[GGA-PBEsol] ScAl2Ga2N5 [R3m]: formation energy = -1.10 eV per atom